YBiO2Se (Cmcm); SevenNet-l3i5 (machine-learned potential); bulk modulus B 78 GPa